At the DFT-HSE06 level, the (10-10) surface of Ag2CrO2 in P-3m1 (5.0 Å film) (remark: doubtful: it includes the strain energy of another functional's geometry) shows an E_surf of 1.04 J/m2. According to r2SCAN+rVV10, the (100) facet of NiBi in #63 (slab thickness = 9.2 Å) has an E_surf of 0.97 J/m2. At the vdW-DF2 level, the (100) facet of SrSbO2Cl in #63 (slab thickness = 5.6 Å) (remark: doubtful: it includes the strain energy of another functional's geometry) shows an E_surf of 0.82 J/m2. At the PET-MAD-S 1.6 (machine-learned potential) level, the (100) facet of Ir2Pt in #139 (slab thickness = 6.8 Å) shows an E_surf of 2.60 J/m2.